Computed values

Cs3AmF8 in I4/mmm by r2SCAN shifted to the HSE06 gap -> computed absorption onset relative to the band gap 0.64 eV, E$_{onset}$ (direct absorption, α = 10/μm) 3.36 eV, absorption coefficient at 589 nm from direct transitions 0.00 per μm, theoretical maximum power conversion efficiency of a 0.5 μm thick solar cell from direct absorption 3.1 %
Ba$_5$CrN$_5$ (barium chromium nitride) in C2/m by r2SCAN+rVV10 -> Pugh ratio (K/G) 2.09, longitudinal elastic wave velocity (v$_l$) 3.51 km s⁻¹, transverse acoustic velocity 1.90 km s⁻¹, v$_m$ 2.12 km s⁻¹, θ$_D$ 217 K, minimum lattice thermal conductivity 0.48 W m-1 K-1
La4Ni3Sn in Pmm2 by DFT (r2SCAN) -> plasma energy ħω_p 2.07 eV, rms Fermi velocity ⟨v_F²⟩^(1/2) 2.29 ×10⁵ m/s, bulk resistivity × electron mean free path 29.8 ×10⁻¹⁶ Ω m², lowest plasma frequency ω$_p$ 1.66 eV, maximum plasma energy ħω_p 2.51 eV, resistivity–mean free path product along the best axis 19.9 ×10⁻¹⁶ Ω m²
MnGa intermetallic in C2/m by DFT (r2SCAN) -> worst-axis ρ$_{0λ}$ 32.0 ×10⁻¹⁶ Ω m²
Co2Al2Ge in P-3m1 by DFT (r2SCAN) -> bulk modulus B 165 GPa
HfTa5Nb4 in P4/mmm by DFT (r2SCAN) -> spectral width of the indefinite-permittivity range 0.00 eV, interband ε$_2$ averaged over 800–2500 nm 35
V$_2$GeN in P6$_3$/mmc by DFT (r2SCAN) -> average volume per atom 12 Å³/atom
Ho$_2$O$_2$(CN$_2$) in P-3m1 by DFT (r2SCAN) (remark: 4f levels left out) -> band gap pressure coefficient 13.3 meV/GPa, computed slope of E$_g$ versus the natural logarithm of volume -1.82 eV, computed hydrostatic deformation potential of the lowest direct gap (dE/d ln V) -2.03 eV, inverse volume compressibility 137 GPa